First-principles data

Within DFT (r2SCAN), LaPt2In2 (I4/mmm) is found to have a La 5d contribution to N(EF) in states per eV per La atom of 0.77, a La 4f contribution to N(EF) in states per eV per La atom of 0.13, a Pt 5d contribution to N(EF) in states per eV per Pt atom of 0.35, an In 5s contribution to N(EF) in states per eV per In atom of 0.081 and an In 5p contribution to N(EF) in states per eV per In atom of 0.54.